Calculated properties

Y5SiSe5 in C2/m, (100) surface, 12.1 Å film by PBEsol (remark: doubtful) -> work function 3.54 eV